Formula	Symmetry	System	Theory	Remark	Result
CuAl	C2/m	Si on Al's site, the 4i Al site whose nearest neighbor is Cu at 2.43 Å, cell with β = 125°	r²SCAN	not checked against measurements	formation energy relative to that of Si's most stable site (extreme Cu-rich limit, where a native defect costs no energy) 0.11 eV; formation energy relative to that of Si's most stable site (extreme Al-rich limit, where a native defect costs no energy) 0.29 eV; formation energy relative to that of Si's most stable site (chemical potentials midway between their two extremes) 0.11 eV
vacuum-separated HfO2 (011) slab containing 8 cation planes and constructed from the non-centrosymmetric orthorhombic structure (space group Pca2_1)	-	polar along c, each face carrying 1 NH in place of 1 O per 37 Å²	PBEsol on r²SCAN+rVV10 geometries	not checked against measurements; includes the effect of the field from its faces' net charge; it may have no barrier to the lower form; only metastable	excess energy per surface area (mean of both faces, relative to the crystal and free NH3 and H2O at 0 K) 2.155 J/m²; energy relative to the bulk monoclinic (P21/c) phase and free NH3 and H2O at 0 K 684.4 meV per cation
the gas-phase addition MoO2Cl2 + NH3 → Mo(NH2O)(OH)Cl2	-	-	transition-state theory with Eckart tunneling on PW6B95-D3(BJ)//ωB97X-D3(BJ)	not checked against measurements; spin-contaminated; part of the path wasn't followed, so the barrier may be higher; needs a change of spin, so may be far slower; may be far slower at low pressure	log10 of the rate constant in cm³ molecule⁻¹ s⁻¹ (100 °C, singlet path, high-pressure limit) -56.7; log10 of the rate constant in cm³ molecule⁻¹ s⁻¹ (200 °C, singlet path, high-pressure limit) -47.7; log10 of the rate constant in cm³ molecule⁻¹ s⁻¹ (300 °C, singlet path, high-pressure limit) -41.7; log10 of the rate constant in cm³ molecule⁻¹ s⁻¹ (400 °C, singlet path, high-pressure limit) -37.5
the gas-phase dissociation SnI4 → SnI3 + I	-	-	B2GP-PLYP-D3(BJ)//ωB97X-D3(BJ)	not checked against measurements	bond dissociation energy at 0 K 2.29 eV
an interstitial O2 molecule in amorphous InGaZnO4 of low density (4.75 g/cm³)	-	at a site beside a void where it rests at charge 0 as a triplet O2 molecule, with O bonded to no metal, and O bonded to Zn at 2.45 Å, Fermi level at the conduction band minimum, against O2 gas	HISS	a learned potential made the glass; not checked against measurements, and a related check on crystals missed; without dispersion; one site in one model	formation energy (charge 0) -0.04 eV
the gas-phase reaction BH3 → BH2 + H	-	-	a collision-limit estimate on ωB97M(2)//PBE0-D3(BJ)	not checked against measurements	log10 of an upper bound on the high-pressure rate constant in s⁻¹ (200 °C) -31.7; log10 of an upper bound on the high-pressure rate constant in s⁻¹ (300 °C) -23.2; log10 of an upper bound on the high-pressure rate constant in s⁻¹ (400 °C) -17.2
gas-phase Se–S bond cleavage in SeS⁻ yielding Se⁻ + S	-	-	ωB97M-V//ωB97X-D3(BJ)	not checked against measurements	dissociation energy at 0 K 3.61 eV
polar Pca2₁ ZrO2 with anion-site N at 3.12% and charge-compensating O vacancies at 1.56% of the O sites	-	fully relaxed Zr32O61N2 supercell	LDA	not checked against measurements	mean optical permittivity 5.59